First-principles data

Within r2SCAN, SrPdF4 (Fddd) is found to have an average Bader charge of Sr of 1.74 e, an average Bader charge of Pd of 1.17 e and an average Bader charge of F of -0.73 e.

Within r2SCAN, Pt2SnSb (Pmma) is found to have an intraband plasma frequency of 6.09 eV, a Fermi velocity v_F (rms) of 8.43 ×10⁵ m/s, an electrical resistivity times electron MFP of 11.8 ×10⁻¹⁶ Ω m², a min. plasma freq. of 5.75 eV, a Drude plasma energy (maximum over directions) of 6.41 eV and a ρ_0λ along the best axis of 10.3 ×10⁻¹⁶ Ω m².

KIn2Sn2Br7 (Imm2) was studied in r²SCAN+rVV10, where its Sn–Br nearest-neighbor distance equals 2.70 Å, its In–Br nearest-neighbor distance equals 2.97 Å and its K–Br nearest-neighbor distance equals 3.45 Å.

La2Ni3Zn2 (C2/m) was studied in r2SCAN, where its hyperbolic spectral bandwidth Δ(ħω) equals 0.00 eV and its average imaginary part of the interband relative permittivity (800–2500 nm) equals 35.